{"compound": "Co3Si", "space_group": "P63/mmc", "system": "Sn substituting for Co, 1 in 18", "method": "DFT-PBEsol", "substitutional energy [eV]": 1.92}